[r2SCAN meta-GGA] cubic SZn, rhodium atom occupying a zinc lattice site (Rh_Zn) (remark: the spin is unsure): number of unpaired electrons (q = +2) = 1, number of unpaired electrons (q = +1) = 2, number of unpaired electrons (q = 0) = 3, number of unpaired electrons (q = -1) = 2, μ_Rh in the PAW sphere at defect charge state q = +2 = 0.60 μB, μ_Rh in the PAW sphere at defect charge state q = +1 = 1.26 μB
[r2SCAN meta-GGA] HfSiO4 (I41/amd), Be on Si's site (remark: the spin is unsure): number of unpaired electrons (q = -1) = 1, number of unpaired electrons (q = -2) = 0.0
[r2SCAN meta-GGA] YAG (Al5O12Y3) (Ia-3d), phosphorus atom occupying an oxygen lattice site (P_O): number of unpaired electrons (q = +7) = 0.0
[r2SCAN meta-GGA] A-type La2O3, iron atom occupying a lanthanum lattice site (Fe_La): number of unpaired electrons (q = -3) = 2, μ_Fe in the PAW sphere at defect charge state q = +3 = 2.41 μB, μ_Fe in the PAW sphere at defect charge state q = +2 = 2.31 μB, μ_Fe in the PAW sphere at defect charge state q = +1 = 3.24 μB, μ_Fe in the PAW sphere at defect charge state q = 0 = 3.97 μB, μ_Fe in the PAW sphere at defect charge state q = -1 = 3.57 μB
[r2SCAN meta-GGA] rhombohedral BaO3Ti (R3m), cobalt atom occupying a barium lattice site (Co_Ba): number of unpaired electrons (q = +2) = 3, number of unpaired electrons (q = 0) = 3, number of unpaired electrons (q = -1) = 2
[r2SCAN meta-GGA] Al3As4In (P-43m), sodium atom occupying an aluminum lattice site (Na_Al), alloy with an ordered atomic arrangement (remark: the spin is unsure): number of unpaired electrons (q = 0) = 2, number of unpaired electrons (q = -1) = 1, number of unpaired electrons (q = -2) = 0.0, μ_Na in the PAW sphere at defect charge state q = 0 = 0.01 μB
[r2SCAN meta-GGA] rhombohedral AlLaO3 (R-3c), germanium atom occupying an aluminum lattice site (Ge_Al): number of unpaired electrons (q = +1) = 0.0, number of unpaired electrons (q = 0) = 1
[r2SCAN meta-GGA] zinc-blende ZnSe (F-43m), Ge on Se's site (remark: the spin is unsure): number of unpaired electrons (q = +4) = 0.0
[r²SCAN+rVV10] tellurobismuthite (Bi2Te3), interstitial iron (Fe_i) (remark: a lower state may be missing): number of unpaired electrons (q = +3) = 5, number of unpaired electrons (q = +2) = 4, number of unpaired electrons (q = +1) = 3, μ_Fe in the PAW sphere at defect charge state q = +3 = 3.47 μB, μ_Fe in the PAW sphere at defect charge state q = +2 = 3.35 μB, μ_Fe in the PAW sphere at defect charge state q = +1 = 2.90 μB
[r²SCAN+rVV10] AlGaSb2 (P-4m2), lead atom occupying a gallium lattice site (Pb_Ga), alloy with an ordered atomic arrangement: number of unpaired electrons (q = +1) = 0.0, number of unpaired electrons (q = 0) = 1, μ_Pb in the PAW sphere at defect charge state q = 0 = 0.07 μB
[r2SCAN meta-GGA] MgO2Zn (Pmc2_1), gold atom occupying a magnesium lattice site (Au_Mg), alloy with an ordered atomic arrangement (remark: the spin is unsure): number of unpaired electrons (q = +2) = 1, number of unpaired electrons (q = 0) = 1, number of unpaired electrons (q = -1) = 0.0, μ_Au in the PAW sphere at defect charge state q = +2 = 0.25 μB, μ_Au in the PAW sphere at defect charge state q = 0 = 0.36 μB
[r2SCAN meta-GGA] Al3GaP4 (P-43m), niobium atom occupying a gallium lattice site (Nb_Ga), alloy with an ordered atomic arrangement (remark: the spin is unsure): number of unpaired electrons (q = +2) = 0.0, number of unpaired electrons (q = +1) = 1, number of unpaired electrons (q = 0) = 2, μ_Nb in the PAW sphere at defect charge state q = +1 = 0.71 μB, μ_Nb in the PAW sphere at defect charge state q = 0 = 1.32 μB
[r2SCAN meta-GGA] Al7BN8 (Cm), calcium atom occupying a boron lattice site (Ca_B), alloy with an ordered atomic arrangement: number of unpaired electrons (q = 0) = 1, number of unpaired electrons (q = -1) = 0.0
[r2SCAN meta-GGA] Al7GaN8 (Cm), silver atom occupying an aluminum lattice site (Ag_Al), ordered-alloy cell, site 2a, N coordination number 4, mean interatomic distance to these N atoms 1.90 Å (remark: the spin is unsure): number of unpaired electrons (q = +1) = 3, number of unpaired electrons (q = 0) = 2, number of unpaired electrons (q = -1) = 1, number of unpaired electrons (q = -2) = 0.0, μ_Ag in the PAW sphere at defect charge state q = +1 = 0.56 μB, μ_Ag in the PAW sphere at defect charge state q = 0 = 0.45 μB
[r2SCAN meta-GGA] ZrSiO4 (I41/amd), Ga on Si's site: number of unpaired electrons (q = 0) = 1, number of unpaired electrons (q = -1) = 0.0
[r2SCAN meta-GGA] MgZn7Se8 (F-43m), Sb on Zn's site, an ordered alloy, on the 4b site with 4 Se neighbours at a mean 2.47 Å: number of unpaired electrons (q = +2) = 1, number of unpaired electrons (q = +1) = 0.0, number of unpaired electrons (q = 0) = 1, number of unpaired electrons (q = -1) = 0.0, μ_Sb in the PAW sphere at defect charge state q = +2 = 0.09 μB, μ_Sb in the PAW sphere at defect charge state q = 0 = 0.31 μB